formula & system & functional & remark & result \\
\hline
Si(001) 2×1 surface without co-adsorbates & reaction F* + H* → HF(g) (recombinative desorption) at facing atoms of two dimer rows (Ge-F and Ge-H), lateral cell area of 2.36 nm² & r2SCAN+rVV10 & a state with two lone dangling bonds may have a lower, spin-polarized form & zero-point energy correction to the reaction energy to the separated products -0.02 eV \\
complex of one oxygen vacancy and 2 hydrogen atoms near the m-HfO$_2$(001)/a-SiO$_2$ interface & d$_{int}$ = 2.0 Å (in a-SiO$_2$, from interface #1) & HSE06 & one site in one model; not checked against measurements & binding energy (positive if bound) relative to 2 separate atoms of interstitial H 3.2 Å into the amorphous SiO2 (Fermi level at mid-gap of monoclinic HfO2) -1.53 eV \\